Simulation summary

At the DD-r2SCANH level, ZnBeGe2P2As2 in P1, #1 shows a computed Eg of 1.60 eV.

According to r²SCAN, YLa2Mg in P4mm, #99 (under biaxial strain of -0.8% in the (001) plane) has a DOS within ~0.2 eV of EF of 1.248 states/eV per atom, a mean Fermi velocity ⟨vF⟩ of 2.922 10⁵ m/s, an elastic strain energy of 0.375 meV atom⁻¹ and an average of the two in-plane principal stresses (tension taken as positive) of -0.193 GPa.